Computed values

ωB97M-V/SMD//B3LYP-D4 with no outer waters predicts that [Au(C2H7NO)2(H2O)]³⁺ in aqueous solution (square planar, singlet, ligand bound by 1 alcohol OH and 2 amine N, protonated at alcohol O and coordinated alcohol O; ligand, in any protonation state: ethanolamine) has a min. WBO(Au–N_amine) of 0.50, a maximum Wiberg bond index between Au and ligand amine N of 0.52, a Wiberg bond order from Au to the ligand's alcohol OH of 0.31 and a Wiberg bond index between gold and the aqua ligand of 0.34.